First-principles data

- BaNi2As2 in C2/m, -1.6% biaxial strain parallel to (001): DFT-r2SCAN density of states within about 0.2 eV of the Fermi energy 0.649 states/eV per atom
- ZrSnSe4, ultrathin sheet, uniaxially strained in-plane by +4.8%, normal to a shortest lattice vector, remaining dimensions unchanged: DFT (LDA) density of states within about 0.2 eV of the Fermi energy 0.189 states/eV per atom, strain energy Es 14.56 meV per atom, in-plane uniaxial stress (+ tensile, − compressive) 2.424 N/m